DFT results

## amorphous InGaZnO4 (cooled at 270 K/ps), O atom (bonded to 2 In, 1 Ga and 1 Zn; 3.01 Å from the defect) at an O vacancy (charge 0; the missing O was bonded to 1 In, 1 Ga and 2 Zn; nearest metals In at 1.6 Å, Zn at 1.8 Å, Ga at 2.3 Å, Zn at 2.8 Å and Ga at 3.4 Å)
r2SCAN results
remark: such values missed their lab check; a learned potential made the glass
¹⁷O quadrupole coupling C_Q (eQV_zz/h): 2.78 MHz
electric field gradient asymmetry parameter: 0.66

## gaseous CoCp(CO)2, name: dicarbonyl(cyclopentadienyl)cobalt
ωB97X-D3(BJ) results
zero-point energy: 2.797 eV